Simulation summary

C1 Ge2 Si5 [P3m1, No. 156], Ga substituting for Si (Ga_Si) (site 3 of 5), doped with 20% gallium / SCAN / DOS near E_F (about ±0.4 eV): 0.146 states/eV per atom
L12 TiPt3, Ce substituting for Ti (Ce_Ti), on 1 of 8 sublattice sites / GGA-PBEsol / cell length a: 3.928 Å / average of the 12 shortest interatomic distances from the doping site: 2.853 Å / volumetric strain based on volume per atom: 2.209 %